compound & symmetry & case & functional & substitution energy [eV] \\
\hline
MoSi2-type Au$_2$Al & I4/mmm, no. 139 & Pt substituting for Al, sublattice concentration 1/9 & GGA-PBEsol & 1.3 \\